First-principles data

## CoNi12Au3 (space group P4/mmm)
EAM (force field) results
lowest optical phonon at the zone centre (negative if imaginary): 56.91 cm⁻¹

## ordered InP0.8Sb0.2 (space group R3m)
PET-OMat-S (machine-learned potential) results
lowest optical phonon at the zone centre (negative if imaginary): 30.72 cm⁻¹

## C3NH5Br, sheet
HSE06 results
lowest optical phonon at the zone centre (negative if imaginary): 20.14 cm⁻¹

## In5GaAlAs7 (space group R3m)
PET-MAD-S 1.6 (machine-learned potential) results
lowest optical phonon at the zone centre (negative if imaginary): 28.09 cm⁻¹